Mg4RuIrGe2 (No. 187) was studied in r2SCAN meta-GGA, where its ruthenium 4d density of states at the Fermi energy per eV per ruthenium atom equals 1.02, its iridium 5d density of states at the Fermi energy per eV per iridium atom equals 0.56, its germanium 4s density of states at the Fermi energy per eV per germanium atom equals 0.043 and its germanium 4p density of states at the Fermi energy per eV per germanium atom equals 0.58.
Within r2SCAN meta-GGA, ScNi2B2 (No. 139) is found to have a scandium 3d density of states at the Fermi energy per eV per scandium atom of 0.68, a nickel 3d density of states at the Fermi energy per eV per nickel atom of 0.68 and a boron 2p density of states at the Fermi energy per eV per boron atom of 0.39.
Within r2SCAN meta-GGA, Al5Ge (Cmmm) is found to have an aluminum 3p density of states at the Fermi energy per eV per aluminum atom of 0.22, a germanium 4s density of states at the Fermi energy per eV per germanium atom of 0.10 and a germanium 4p density of states at the Fermi energy per eV per germanium atom of 0.26.
Within r2SCAN meta-GGA, Mo2PdPt3 (No. 25) is found to have a molybdenum 4d density of states at the Fermi energy per eV per molybdenum atom of 1.01, a palladium 4d density of states at the Fermi energy per eV per palladium atom of 0.34 and a platinum 5d density of states at the Fermi energy per eV per platinum atom of 0.34.